1. Σ59 (553)[1-10] symmetric tilt grain boundary in fluorite NiSi2: r²SCAN nearest-neighbour Ni–Ni spacing (minimum) 2.92 angstrom, minimum Ni-Si internuclear distance 2.22 angstrom, nearest-neighbour Si–Si spacing (minimum) 2.24 angstrom
2. amorphous In-Ga-Zn oxide (In:Ga:Zn = 2:1:2), Zn atom (neighbours O at 1.95, 2.00, 2.00 and 2.02 Å; nearest metal In at 3.08 Å), defect-free, quenched sample 3: HSE06 ΔSCF on r²SCAN geometries (remark: not checked against measurements; a learned potential made the glass) Zn 2p core-level shift (CLS) from the mean Zn binding energy in the pristine film 0.21 eV
3. ion-pair production in the gas phase (e + SiHFClI → SiHFI⁺ + Cl⁻ + e): PBE0-D3(BJ)//ωB97X-D3(BJ) (remark: not checked against measurements) thermodynamic threshold energy at 0 K 8.94 eV
4. monoclinic zirconium dioxide, Ga_Zr, charge -1, atom: O with 3 Zr at 2.07 to 2.13 Å, 2.7 Å from the defect: HSE06 ΔSCF on r²SCAN geometries (remark: such values missed their lab check) O 1s core-level shift relative to the same site in the perfect crystal -0.79 eV, O 1s binding energy minus its site-averaged value in the defect-free lattice -0.54 eV
5. fragmentation of an isolated Mo(C6H6)(CO) molecule into Mo(C6H6)⁻ and CO upon electron attachment: r²SCAN-D4//ωB97X-D3(BJ) (remark: not checked against measurements) thermodynamic threshold energy at 0 K 1.83 eV
6. aluminum nitride (AlN), P_Al, charge -3, spin 1/2, about C1 symmetry, nucleus: Al with 4 N at 1.85 to 1.90 Å, 4.67 Å from the atom with the most spin: r²SCAN on HSE06 geometries (remark: this charge is never the stable one) ²⁷Al quadrupolar coupling constant -3.11 MHz, atomic spin population (Voronoi partitioning) 0.007 electrons
7. P21/c Hf0.5Zr0.5O2 co-doped with 3.12% Y on the cation sublattice and 1.56% H on the anion sublattice, relaxed lattice parameters and positions (zero stress), one Zr16Hf15YO63H SQS, no configurational averaging: r²SCAN+rVV10 (remark: not checked against measurements) theoretical band gap Eg (counting any defect levels) 4.34 eV
8. α-aluminum oxide (R-3c, rhombohedral), H_i, charge -1, S6 symmetry, local vibrational mode: the highest of 2, an asymmetric Al-H-Al stretch: r²SCAN fraction of the mode's kinetic energy localized on the defect's H atom 0.98, angle between the c axis and the displacement of the defect H atom 0 deg
9. amorphous form of Ga2O3, Ga atom (neighbours O at 1.89, 1.90, 2.00, 2.01 and 2.06 Å; nearest metal Ga at 2.96 Å; 2.02 Å from the defect) at an O vacancy (charge +1; the missing O was bonded to 3 Ga; nearest metals Ga at 1.7 Å, Ga at 1.9 Å, Ga at 2.0 Å, Ga at 3.1 Å and Ga at 3.4 Å): HSE06 on r²SCAN geometries (remark: not checked against measurements; a learned potential made the glass; this method's Ga and In couplings were 30 to 70% too small in two measured radicals; the isotropic part lacks core polarization; this form is never the stable one in HSE06) isotropic hyperfine parameter for ⁶⁹Ga 124 MHz, principal hyperfine parameter Aii(⁶⁹Ga), smallest by absolute value 116 MHz, principal ⁶⁹Ga hyperfine coupling constant of intermediate magnitude 117 MHz, principal ⁶⁹Ga HFCC (largest in magnitude) 140 MHz
10. anatase TiO2 with 2 Bi for Ti and 1 O vacancy in 16 formula units, lowest arrangement found, stress-free: HSE06 on r²SCAN+rVV10 geometries (remark: the same calculation in r2SCAN+rVV10 missed its lab check; the rutile cell can't hold a distortion that may lower it; the anatase cell is partly reconstructed; these methods wrongly put other TiO2 phases below rutile) total energy with respect to the rutile phase -96.4 meV per formula unit
11. reaction HiPr-amd* → iPr-amd* + H* on Ni-terminated δ-Ni2Si(100) (axes b < a < c), HiPr-amd: N,N'-diisopropylacetamidine, iPr-amd: N,N'-diisopropylacetamidinate: r²SCAN+rVV10//rev-vdW-DF2 (remark: not checked against measurements) ΔE of reaction with adsorbates at infinite separation 0.03 eV
12. surface reaction NH3_ads + Cl_ads → NH2_ads + HCl_ads on Si-terminated TaSi2(10-12): RPBE//rev-vdW-DF2 energy barrier measured from the isolated adsorbed reactants 1.18 eV
13. reaction CoCp(CO)2* → Co(cyclo[CCHCHCHCH])(CO)2* + H* on Co(0001): rev-vdW-DF2 (remark: this method missed its lab check; a lower path, on which other bonds change too, may exist) intrinsic activation energy of the surface step, from the adsorbed reactant 0.84 eV, apparent activation energy relative to the gas-phase reactant -1.73 eV
14. one Mo atom adsorbed on Si(111) with each topmost Si atom capped by a single Cl: rev-vdW-DF2 (remark: the same calculation in r2SCAN+rVV10 missed its lab check on metal adatoms) adatom adsorption energy, E_ads = E(slab+atom) − E(slab) − E(atom) -3.855 eV
15. tin triphosphide (SnP3) (R-3m, rhombohedral), DFT-r2SCAN optimised crystal structure: r²SCAN + Boltzmann transport with a constant mean free path (remark: this method missed its lab check) 295 K Hall concentration (unsigned, from the mean Hall coefficient) 2.73 ×10²² cm⁻³, Hall mobility per nm of mean free path at 295 K 0.837 cm2/V·s
16. amorphous oxide with a metal composition of In:Ga:Zn = 1:1:4, O atom (bonded to 1 In, 1 Ga and 2 Zn; 2.67 Å from the defect) at interstitial H (charge +1; as a hydroxyl; nearest metals Zn at 2.3 Å, Zn at 2.4 Å, Zn at 2.4 Å, In at 2.5 Å and Zn at 2.6 Å): r²SCAN (remark: not checked against measurements; a learned potential made the glass; includes a lasting rearrangement of the glass; without the cell's charged background, about 0.2 eV higher per unit of positive charge; with the core hole its sign may differ) O 1s binding energy shift in the initial-state approximation, relative to the O mean in the pristine film 0.28 eV, initial-state O 1s core-level binding energy shift relative to the same atom in the defect-free structure 0.18 eV
17. rutile germania, V_O, charge +1, spin 1/2, about C2v symmetry, nucleus: Ge with 5 O at 1.78 to 1.85 Å, 3.7 Å from the atom with the most spin: DD-PBE0 on HSE06 geometries (remark: this charge is never the stable one) nuclear quadrupole coupling constant CQ of ⁷³Ge -25.1 MHz, atomic spin population (Voronoi partitioning) 0.059 electrons
18. bare W(110), reaction Hf(NO3)4 → HfN4O12* (with its ring open) at a full inhibitor layer of acetic acid (bound by AcOH → C2H3O2* + ½ H2; 7.4 per nm²), 1.48 nm² cell, gas at 10 Pa: transition-state theory on r²SCAN+rVV10 (remark: not checked against measurements; a higher saddle may lie on the way; an unconfirmed saddle; its electronic state is in doubt; other bonds change too; the adsorbed precursor is ionized, so this holds only at about one per cell; the inhibitors move aside, over an unknown barrier; with estimated vibrations) log10 of the net rate per site in s⁻¹ at 150 °C, for this reaction in the absence of competing ones 4.1, log10 of the net rate per site in s⁻¹ at 250 °C, for this reaction in the absence of competing ones 4.0, log10 of the net rate per site in s⁻¹ at 350 °C, for this reaction in the absence of competing ones 4.0
19. oxygen vacancy near the a-HfO2/a-InGa3Zn2O8 interface, distance to interface 2 = 0.1 Å, in a-HfO2, nearest neighbors 2 × Hf, 1 × In, 1 × Zn: TASK (remark: one site in one model; one charge is only metastable; the defect moves or rebonds away from this site; not converged with the cell's size; a lower structure may be missing; the same calculation in HSE06 missed its lab check) (+2/+1) charge transition level above the VBM of amorphous InGa3Zn2O8 4.25 eV, (+2/0) charge transition level above the VBM of amorphous InGa3Zn2O8 3.09 eV
20. Si2H6 on an a-InGaZnO4 surface with an OH density of 6.9 nm⁻², coverage 0.86 × 10¹⁴ cm⁻², molecular state: r²SCAN+rVV10 (remark: one small patch, and a learned potential made the glass; the surface is metastable, as it has a lower form; at best metastable, as a reacted form is lower in r2SCAN+rVV10) distortion energy of the surface on adsorption 0.01 eV, deformation energy of the adsorbate 0.03 eV, interaction term of the adsorption energy, with adsorbate and surface in their deformed geometries -0.58 eV, nonlocal correlation contribution to the adsorption energy (dispersion) -0.27 eV
21. Si-N bond-breaking reaction in wet etching of silicon nitride by aqueous F⁻ (cluster model Si(OH)3-NHSiH3), associative pathway, 3 additional explicit waters, etchant concentration 1 mol/L: DLPNO-CCSD(T)/CBS//B3LYP-D4 plus ωB97M-V/SMD solvation (remark: this method missed its lab check; ωB97M-V's Si-N barriers are far below those from measured etch rates) ΔG‡ at 25 °C (maximum rise in G from the reactants or any prior minimum) 68.8 kJ/mol, per-bond log10 TST rate (rate in s⁻¹) for 1 M etchant at T = 25 °C 0.7
22. single Cr atom on free-standing monolayer 1H-WS2 with a single W vacancy: HSE06+rVV10 on r²SCAN+rVV10 geometries (remark: the same calculation in r2SCAN+rVV10 missed its lab check) E_sheet + E_free atom − E_sheet+atom at the most stable site 9.27 eV, relative energy of the deepest site (zero: adatom on pristine sheet) -8.44 eV
23. reaction PFCl2⁺(g) → PFCl(g) + Cl⁺(g): ωB97M-V//ωB97X-D3(BJ) (remark: not checked against measurements) ΔE_diss(0 K) 6.34 eV
24. Cu interstitial in a-NbN, relaxed from the largest voids, site-averaged: r²SCAN (remark: a learned potential made the glass) atoms-in-molecules (AIM) charge on Cu at the saddle of the easiest diffusion jump 0.39 e, QTAIM atomic volume of Cu at the saddle point of the hop with the smallest migration barrier 11.4 Å^3, Cu magnetic moment at the saddle point of the easiest hop 0.0 μB, Cu nearest-neighbor distance in the transition state of the easiest hop 1.97 angstrom